RPBE ΔSCF on r2SCAN+rVV10 geometries predicts that a Cl atom (bonded to 3 Co of the surface) of the adsorbed product of the step TiCl4 → TiCl3* + Cl* on bare (0001)-oriented cobalt surface (1.19 nm⁻² coverage) (remark: not checked against measurements; the product may have lower forms) has a BE(Cl 2p3/2) + Φ(adsorbate-free surface) − BE(Cl 2p3/2, Cl bonded to Ti in TiCl$_{4}$ gas) of -2.47 eV.

RPBE ΔSCF on r2SCAN+rVV10 geometries gives a Cl atom (in Cl4W; bonded to W, and to Cu of the surface; one of 4 alike) of the adsorbed product of the step WCl5 → WCl4* + Cl* on bare (100)-oriented copper surface (0.99 nm⁻² coverage) (remark: not checked against measurements; may be in another magnetic state; the product may have lower forms) a BE(Cl 2p3/2) + Φ(adsorbate-free surface) − BE(Cl 2p3/2, Cl bonded to H in HCl gas) of -4.54 eV.

HSE06 ΔSCF on r2SCAN+rVV10 geometries gives a Cl atom (bonded to Mo; Cl-Mo 2.42 Å) of intact adsorbed MoO2Cl2 on clean InP(110) (0.68 nm⁻² coverage) (remark: not checked against measurements; less sure, as electrons probably drifted into a level that the hole pulls down) a Cl 2p3/2 binding energy shift relative to Cl bonded to Mo in gas-phase MoO$_{2}$Cl$_{2}$ of -3.46 eV.

r2SCAN ΔSCF on r2SCAN+rVV10 geometries gives a Cl atom (bonded to Mo) of intact adsorbed MoO2Cl2 on hydroxylated (001) surface of anatase TiO$_{2}$ with 4.7 terminal OH groups per nm² (0.78 nm⁻² coverage) (remark: not checked against measurements; the real surface's full reconstruction is left out) a Cl 2p3/2 binding energy shift relative to Cl bonded to Mo in gas-phase MoO$_{2}$Cl$_{2}$ of -1.59 eV, a Cl 2p3/2 CLS in the initial-state approximation, relative to Cl bonded to Mo in isolated MoO$_{2}$Cl$_{2}$ molecules of -0.20 eV and a final-state relaxation contribution to the Cl 2p3/2 chemical shift from chlorine bonded to molybdenum in the free MoO$_{2}$Cl$_{2}$ molecule of -1.39 eV.

RPBE ΔSCF on r2SCAN+rVV10 geometries gives a Cl atom (in a molecule with no bond to the surface; bonded to Si; one of 6 alike) of intact adsorbed Si2Cl6 on bare (111)-oriented iridium surface (0.98 nm⁻² coverage) (remark: not checked against measurements; at best metastable, as a reacted form is lower) a BE(Cl 2p3/2) + Φ(adsorbate-free surface) − BE(Cl 2p3/2, Cl bonded to Si in Si$_{2}$Cl$_{6}$ gas) of -1.18 eV.

PBEsol ΔSCF on r2SCAN+rVV10 geometries gives a Cl atom (bonded to Al of the surface) of reacted ZrCl4 (split into Cl3Zr (on Al and O) and Cl (on Al)) on clean amorphous Al$_{2}$O$_{3}$ surface (0.90 nm⁻² coverage) (remark: not checked against measurements; one small patch, and a learned potential made the glass; other products may be lower) a Cl 2p3/2 binding energy shift relative to Cl bonded to Zr in gas-phase ZrCl$_{4}$ of -1.75 eV.

PBEsol ΔSCF on r2SCAN+rVV10 geometries gives a Cl atom (bonded to Mo, and to Ti of the surface; one of 3 alike) of intact adsorbed MoOCl4 on clean TiN(100) (0.86 nm⁻² coverage) (remark: not checked against measurements; partly dissociated, with a bond stretched by over 18%; may be in another magnetic state) a BE(Cl 2p3/2) + Φ(adsorbate-free surface) − BE(Cl 2p3/2, Cl bonded to Mo in MoOCl$_{4}$ gas) of -4.22 eV.

RPBE ΔSCF on r2SCAN+rVV10 geometries gives a Cl atom (bonded to W, and to Ni of the surface) of intact adsorbed WCl6 on bare NiAl(110) (coverage 1.08 per nm²) (remark: not checked against measurements; partly dissociated, with a bond stretched by over 18%; may be in another magnetic state; at best metastable, as a reacted form is lower) a BE(Cl 2p3/2) + Φ(adsorbate-free surface) − BE(Cl 2p3/2, Cl bonded to W in WCl$_{6}$ gas) of -2.06 eV.

PBEsol ΔSCF on r2SCAN+rVV10 geometries gives a Cl atom (bonded to Si, and to Ru of the surface; one of 2 alike) of intact adsorbed SiMeCl3 on bare (0001)-oriented ruthenium surface (0.99 nm⁻² coverage) (remark: not checked against measurements; at best metastable, as a reacted form is lower) a core-level Cl 2p3/2 binding-energy shift (relative to Cl bonded to Si in gaseous SiMeCl3, after adding the adsorbate-free surface's work function) of -0.83 eV.

PBEsol ΔSCF on r2SCAN+rVV10 geometries gives a Cl atom (bonded to Si; one of 2 alike) of intact adsorbed SiCl4 on NH$_{2}$/H-terminated AlN(10-10) (one NH$_{2}$ on each top-layer Al, one H on each top-layer N) (1.08 nm⁻² coverage) (remark: not checked against measurements) a Cl 2p3/2 binding energy shift relative to Cl bonded to Si in gas-phase SiCl$_{4}$ of -4.53 eV.

HSE06 ΔSCF on r2SCAN+rVV10 geometries gives a Cl atom (bonded to Ge of the surface) of the adsorbed product of the step SiCl3* → SiCl2* + Cl* (earlier: Si2Cl6 dissociates at its bond to SiCl3; SiCl3 = trichlorosilyl) on clean Ge(100)-p(2×2) surface with asymmetric dimers (0.78 nm⁻² coverage) (remark: not checked against measurements; the product may have lower forms) a Cl 2p3/2 binding energy shift relative to Cl bonded to Si in gas-phase Si$_{2}$Cl$_{6}$ of -3.45 eV.

HSE06 ΔSCF on r2SCAN+rVV10 geometries gives a Cl atom (bonded to Si of the surface) of reacted ClF3 (split into Cl (on Si) and 3 × F (on Si)) on H–Si(110) (one Si–H bond per top-layer atom) (0.80 nm⁻² coverage) (remark: not checked against measurements; other products may be lower) a Cl 2p3/2 chemical shift referenced to the chlorine atom bonded to 3 F in the free ClF$_{3}$ molecule of -9.45 eV.

PBEsol ΔSCF on r2SCAN+rVV10 geometries gives a Cl atom (in Cl3Ti; bonded to Ti) of the adsorbed product of the step TiCl4 → TiCl3* + Cl* on bare (111)-oriented platinum surface (0.94 nm⁻² coverage) (remark: not checked against measurements; the program warned about the relaxation's electronic state; the product may have lower forms) a BE(Cl 2p3/2) + Φ(adsorbate-free surface) − BE(Cl 2p3/2, Cl bonded to Ti in TiCl$_{4}$ gas) of -2.18 eV.

HSE06 ΔSCF on r2SCAN+rVV10 geometries predicts that a Cl atom (bonded to Si, and to Ga of the surface) of intact adsorbed SiMe3Cl on bare (010) β-Ga$_{2}$O$_{3}$ (0.73 nm⁻² coverage) (remark: not checked against measurements; the surface is metastable, as it has a lower form; at best metastable, as a reacted form is lower) has a Cl 2p3/2 XPS chemical shift from Cl bound to Si in gas-phase chlorotrimethylsilane (TMSCl) of 1.02 eV.

PBEsol ΔSCF on r2SCAN+rVV10 geometries predicts that a Cl atom (bonded to Mo, and to Si of the surface; one of 2 alike) of intact adsorbed MoCl5 on pristine CoSi$_{2}$(111) terminated by a complete Si–Co–Si triple layer (0.91 nm⁻² coverage) (remark: not checked against measurements; at best metastable, as a reacted form is lower) has a BE(Cl 2p3/2) + Φ(adsorbate-free surface) − BE(Cl 2p3/2, Cl bonded to H in HCl gas) of -3.22 eV.

r2SCAN ΔSCF on r2SCAN+rVV10 geometries predicts that a Cl atom (in ClMoO2; bonded to Mo) of reacted MoO2Cl2 (split into ClHMoO3 (with OH from the slab, with no bond to the surface) and Cl (on Zn)) on hydroxylated ZnO(10-10) surface of wurtzite with 3.0 terminal OH, 3.0 bridging OH and 3.0 H$_{2}$O molecules per nm² (0.75 nm⁻² coverage) (remark: not checked against measurements; other products may be lower) has a Cl 2p3/2 binding energy shift relative to Cl bonded to Mo in gas-phase MoO$_{2}$Cl$_{2}$ of -2.06 eV, a Cl 2p3/2 CLS in the initial-state approximation, relative to Cl bonded to Mo in isolated MoO$_{2}$Cl$_{2}$ molecules of -1.11 eV and a final-state relaxation contribution to the Cl 2p3/2 chemical shift from chlorine bonded to molybdenum in the free MoO$_{2}$Cl$_{2}$ molecule of -0.95 eV.

r2SCAN ΔSCF on r2SCAN+rVV10 geometries predicts that a Cl atom (in AlCl2; bonded to Al) of the adsorbed product of the step AlCl3 → AlCl2* + Cl* on bare (111)-oriented aluminum surface (0.91 nm⁻² coverage) (remark: not checked against measurements; the product may have lower forms) has a BE(Cl 2p3/2) + Φ(adsorbate-free surface) − BE(Cl 2p3/2, Cl bonded to Al in AlCl$_{3}$ gas) of -3.50 eV, a Cl 2p3/2 BE shift, initial-state part (adsorbate-free surface WF added, reference: Cl bonded to Al in gas-phase AlCl$_{3}$) of -1.23 eV and a Cl 2p3/2 BE shift due to final-state effects, referenced to Cl bound to Al in AlCl$_{3}$ vapor (WF of the adsorbate-free surface added to the BE) of -2.27 eV.

r2SCAN ΔSCF on r2SCAN+rVV10 geometries predicts that a Cl atom (in Cl3Nb; bonded to Nb, and to Si of the surface; Cl-Nb 2.91 Å, Cl-surface Si 2.13 Å) of reacted NbCl5 (split into Cl3Nb (on Ni and Si), Cl (on Si) and Cl (on Ni and Si)) on clean NiSi(010) (Pnma setting, b the shortest axis) (0.89 nm⁻² coverage) (remark: not checked against measurements; the thin slab distorts; the surface is metastable, as it has a lower form; other products may be lower) has a ΔE$_{B}$(Cl 2p3/2) + Φ(adsorbate-free surface), relative to the average over 5 Cl bonded to Nb in gaseous NbCl$_{5}$ of -2.55 eV, an initial-state part of the Cl 2p3/2 shift (relative to Cl bonded to Nb in gaseous NbCl5, a mean over 5 such atoms, after adding the adsorbate-free surface's work function) of -0.52 eV and a final-state (screening) part of the Cl 2p3/2 shift (relative to Cl bonded to Nb in gaseous NbCl5, a mean over 5 such atoms, after adding the adsorbate-free surface's work function) of -2.03 eV.

r2SCAN ΔSCF on r2SCAN+rVV10 geometries predicts that a Cl atom (bonded to W, and to 2 Rh of the surface; one of 2 alike) of intact adsorbed WCl5 on bare Rh(111) (coverage 1.01 per nm²) (remark: not checked against measurements; includes a rearrangement of the slab; may be in another magnetic state; at best metastable, as a reacted form is lower) has a BE(Cl 2p3/2) + Φ(adsorbate-free surface) − BE(Cl 2p3/2, Cl bonded to H in HCl gas) of -3.76 eV, a Cl 2p3/2 BE shift, initial-state part (adsorbate-free surface WF added, reference: Cl bonded to H in gas-phase HCl) of 1.10 eV and a Cl 2p3/2 BE shift due to final-state effects, referenced to Cl bound to H in HCl vapor (WF of the adsorbate-free surface added to the BE) of -4.86 eV.

RPBE ΔSCF on r2SCAN+rVV10 geometries predicts that a Cl atom (in Cl4Mo; bonded to Mo, and to 3 Ti of the surface; one of 3 alike) of the adsorbed product of the step MoCl5 → MoCl4* + Cl* on bare (0001)-oriented titanium surface (0.84 nm⁻² coverage) (remark: not checked against measurements; the product may have lower forms) has a BE(Cl 2p3/2) + Φ(adsorbate-free surface) − BE(Cl 2p3/2, Cl bonded to H in HCl gas) of -3.07 eV.